Computed values

According to r2SCAN+rVV10, cubic TbHg (100) on a cubic ZnSe (100) substrate has a shortest distance across of 2.72 Å and an interface dipole of -2.42 eV.
At the r2SCAN+rVV10 level, fcc Au (110) on an orthorhombic SrN<sub>6</sub> (011) substrate shows a shortest distance across of 2.29 Å and an interface dipole of 0.69 eV.
At the r2SCAN+rVV10 level, Im-3m Cr(110) on Pm-3m RbGeI3(110) shows a shortest distance across of 2.59 Å and an interface dipole of -0.40 eV.
At the r2SCAN+rVV10 level, hexagonal VP (10-10) on an orthorhombic Ba<sub>3</sub>P<sub>4</sub> (100) substrate shows a shortest distance across of 2.23 Å and an interface dipole of 1.62 eV.
At the r2SCAN+rVV10 level, I-42d ZnSnSb2(100) on P-4m2 CdZnTe2(001) [zincblende (100)], fit 3 shows a shortest distance across of 2.55 Å.
At the r2SCAN+rVV10 level, tetragonal MnGa (001) on a tetragonal CdZnTe<sub>2</sub> (001) [zincblende (100)] substrate shows a shortest distance across of 2.57 Å.
At the r2SCAN+rVV10 level, P6222 NbSi2(10-11) on Fm-3m LaN(100) shows a shortest distance across of 1.71 Å and an interface dipole of 2.38 eV.
According to r2SCAN+rVV10, NaCl-type NdS (100) on a rhombohedral MoS<sub>2</sub> (0001) substrate has a shortest distance across of 2.88 Å and an interface dipole of -2.27 eV.
At the r2SCAN+rVV10 level, P63/mcm Ti5Si3(0001) on P63/mmc MoTe2(0001) shows a shortest distance across of 2.68 Å and an interface dipole of -1.77 eV.
At the r2SCAN+rVV10 level, R-3m PtCoO2(01-12) on P6222 CrSi2(10-10) shows a shortest distance across of 1.80 Å.
According to r2SCAN+rVV10, hexagonal Nb<sub>2</sub>AlC (0001) on a rhombohedral B<sub>6</sub>As (01-12) substrate has a shortest distance across of 2.36 Å and an interface dipole of 0.57 eV.
At the r2SCAN+rVV10 level, tetragonal Cr<sub>5</sub>B<sub>3</sub> (112) on a trigonal BaMg<sub>2</sub>P<sub>2</sub> (0001) substrate shows a shortest distance across of 2.31 Å and an interface dipole of 1.04 eV.
According to r2SCAN+rVV10, α-Ta (110) on a cubic AlSb (110) substrate has a shortest distance across of 2.67 Å and an interface dipole of 0.58 eV.
At the r2SCAN+rVV10 level, B2 TiTc (110) on a monoclinic BaBiO<sub>3</sub> (111) substrate shows a shortest distance across of 1.96 Å and an interface dipole of 0.48 eV.
At the r2SCAN+rVV10 level, cubic Ni<sub>3</sub>Ge (111) on a cubic PbSe (111) substrate shows a shortest distance across of 2.62 Å and an interface dipole of 1.15 eV.
According to r2SCAN+rVV10, orthorhombic Ni<sub>3</sub>B (010) on a zinc-blende BeTe (110) substrate has a shortest distance across of 2.09 Å and an interface dipole of 0.41 eV.